According to DD-r²SCAN, the P_Ge–C_Ge center in diamond-cubic germanium (space group Fd-3m, cubic) (overall spin moment 1 μB when the defect charge is 0, 0 μB when it is -1) (remark: the pair isn't bound at some charges; from an extrapolated curve; such barriers missed their lab check, and real ones can be far lower) has a classical thermal barrier for electron capture from the 1D configuration-coordinate model, starting charge state 0 of 0.00 eV and a classical barrier to hole trapping by the defect in charge state -1, from configuration-coordinate curves of 0.48 eV.
At the DD-r²SCAN level, the F_i–P_N center in wurtzite gallium(III) nitride (space group P63mc, hexagonal) (overall spin moment 0 μB when the defect charge is +1, 1 μB when it is 0) (remark: one charge is never the lowest (negative U); one vibration describes it poorly; such barriers missed their lab check, and real ones can be far lower) shows a classical thermal barrier for electron capture from the 1D configuration-coordinate model, starting charge state +1 of 0.04 eV, an Eb (Marcus), electron capture, q = +1 of 0.00 eV, a classical barrier to hole trapping by the defect in charge state 0, from configuration-coordinate curves of 0.05 eV and an Eb (Marcus), hole capture, q = 0 of 0.00 eV.